| Formula | Space group | Method | Remark | Result |
|---|---|---|---|---|
| In12La3Zr | P4/mmm, no. 123 | r2SCAN | - | ρλ product along the least favorable axis 23.8 ×10⁻¹⁶ Ω m² |
| FeIr4V5 | P4/mmm, no. 123 | r2SCAN | - | mean atomic volume 13.4 Å³/atom |
| C18H14Br4N2O6 | P-1, no. 2 | r²SCAN+rVV10 | - | formation energy per atom -0.29 eV per atom |
| Ag4InZn | P4/mmm, no. 123 | r2SCAN | - | average QTAIM atomic volume of Ag 18.2 Å³; average QTAIM atomic volume of Zn 13.2 Å³; average QTAIM atomic volume of In 19.6 Å³ |
| GaMo2Ti3 | Cmmm, no. 65 | r2SCAN | - | average interband ε₂ between 800 and 2500 nm 47 |
| ordered IrSeBr0.5Cl0.5 | Pmm2, no. 25 | r²SCAN+rVV10 | - | mean atomic volume 22.1 Å³/atom |
| B2Nb3 | P4/mbm, no. 127 | r2SCAN | - | ω_p 4.62 eV; root-mean-square Fermi velocity 6.16 ×10⁵ m/s; λ × ρ_0 14.8 ×10⁻¹⁶ Ω m²; minimum unscreened plasma frequency 4.21 eV; Drude plasma energy (maximum over directions) 5.36 eV; ρλ product along the best axis 11.3 ×10⁻¹⁶ Ω m² |
| Fe4Mn5O12 | P-1, no. 2 | r²SCAN+U | - | formation energy per atom -1.90 eV per atom |
| GaZr | Cmcm, no. 63 | r2SCAN | - | wavelength of the reflectance dip 520 nm; reflectivity at the dip wavelength 39 % |
| NbO5P | Cc, no. 9 | r2SCAN | - | E_above_hull 11 meV/atom; cohesive energy per atom 6.11 eV per atom; crystal density 3.76 g/cm^3 |
| BCMn2Y | Cm, no. 8 | r2SCAN | - | d_NN(Mn–C) 1.83 angstrom; d_NN(Mn–B) 2.11 angstrom; d_NN(Y–C) 2.46 angstrom |
| Ba2MnPuSe5 | Cmc2_1, no. 36 | r²SCAN+rVV10 | - | volume magnetization μ_0M 0.40 T; spin polarization of the density of states at the Fermi level 100 % |
| FeCo4Ir | P4/mmm | r2SCAN | - | unscreened Drude plasma frequency ħω_p 6.24 eV; lowest principal unscreened plasma frequency 5.87 eV; lowest plasmon energy 14.87 eV; quasi-static Q_LSPR (−ε_1/ε_2) at 633 nm 0.36; absorptance averaged over the solar spectrum in the opaque limit 34 %; daylight transmittance of a 10 nm film 27 % |
| ordered Ga0.5Al0.5Cl2 | Pnna, no. 52 | r²SCAN+rVV10 | - | gallium electric field gradient (V_zz) 0.57 ×10²¹ V/m²; asymmetry parameter of the electric field gradient at Ga 0.37; absolute value of the nuclear quadrupole coupling constant of gallium 2.37 MHz; max. NQR freq. (Ga) 1.21 MHz; aluminum electric field gradient (V_zz) -0.59 ×10²¹ V/m²; asymmetry parameter of the electric field gradient at Al 0.35 |
| SrZrAs2 | P63/mmc | r²SCAN+rVV10 | metallic, and in good metals electrons carry most of the heat | bulk modulus divided by modulus of rigidity 1.66; longitudinal acoustic velocity 4.92 km s⁻¹; transverse sound velocity 2.84 km s⁻¹; mean sound speed 3.15 km s⁻¹; θ_Debye 323 K; κ_min 0.70 W/(m K) |
| Al3Ba4Ge5 | P-6m2, no. 187 | r2SCAN | - | formation energy per atom -0.57 eV per atom |
| GaNScTi2 | P4/mmm, no. 123 | r2SCAN | - | net magnetic moment μ 0.09 Bohr magnetons per atom |
| ordered LaPd3Sb0.5P0.5 | Pmmn, no. 59 | r2SCAN | - | electronic density of states at the Fermi level N(E_F) 0.38 per eV per atom |
| PrAgAs2 | Pnma | r2SCAN | - | number of electrons in occupied 5d states per Pr atom 2.1; number of electrons in occupied 4d states per Ag atom 9.8; DOS-weighted average of E − E_F over occupied Ag 4d states -4.70 eV; number of electrons in occupied 4s states per As atom 1.6; DOS-weighted average of E − E_F over occupied As 4s states -10.70 eV; number of electrons in occupied 4p states per As atom 3.7 |
| CuGa2LaRu | P4/nmm, no. 129 | r2SCAN | - | unscreened Drude plasma frequency ħω_p 4.35 eV; lowest principal unscreened plasma frequency 3.61 eV; lowest plasmon energy 13.11 eV; quasi-static Q_LSPR (−ε_1/ε_2) at 633 nm 0.47; absorptance averaged over the solar spectrum in the opaque limit 37 %; daylight transmittance of a 10 nm film 29 % |
| BaN3Zr2 | Immm, no. 71 | r2SCAN | - | calculated E_g 0.00 eV |
| La2O6Te | P321, no. 150 | r²SCAN with spin–orbit coupling | - | spin-splitting energy ΔE (VB) 6 meV; α (VB spin splitting) 0.09 eV Å; energy separation of the spin-split conduction bands 0.00 meV |
| Sc2SiZn16 | R3m, no. 160 | r2SCAN | - | L* 82; a* coordinate in CIELAB color space 1; CIE b* -4; chroma C* 4 |
| As3Rh4ScSr2 | P-4m2, no. 115 | r2SCAN | - | absolute value of the nuclear quadrupole coupling constant of scandium 11.6 MHz; max. NQR freq. (Sc) 2.49 MHz |
| La2NiRh4Sn3 | P-4m2, no. 115 | r2SCAN | - | mean net atomic charge of La from Bader analysis 1.60 e; mean net atomic charge of Ni from Bader analysis -0.11 e; mean net atomic charge of Rh from Bader analysis -0.93 e; mean net atomic charge of Sn from Bader analysis 0.21 e |
| TiVMn | Amm2 | r2SCAN | - | volume magnetization μ_0M 0.18 T; spin polarization of the density of states at the Fermi level 44 % |
| O3SrTe | P2_1/c, no. 14 | r2SCAN | - | strontium electric field gradient (V_zz) -5.28 ×10²¹ V/m²; asymmetry parameter of the electric field gradient at Sr 0.22; absolute value of the nuclear quadrupole coupling constant of strontium 38.9 MHz; max. NQR freq. (Sr) 6.46 MHz; tellurium electric field gradient (V_zz) -44.3 ×10²¹ V/m²; asymmetry parameter of the electric field gradient at Te 0.10 |
| BaMgSi | Pnma, no. 62 | r2SCAN | - | C11 94.5 GPa; C12 18.6 GPa; C13 24.0 GPa; C22 80.1 GPa; C23 33.0 GPa; C33 29.8 GPa |
| Ni3O8Zn2 | C2/m, no. 12 | r²SCAN+U | - | compression modulus 172 GPa |
| CuNiY2 | Amm2, no. 38 | r2SCAN | - | compression modulus 76 GPa |
| CeGdPd2P2 | P-3m1 | r2SCAN | - | d_NN(Pd–P) 2.43 angstrom; d_NN(Gd–Pd) 3.07 angstrom; d_NN(Ce–P) 3.14 angstrom |
| Ga2O8Si2Sr | C2/c, no. 15 | r2SCAN | - | formation energy per atom -2.77 eV per atom |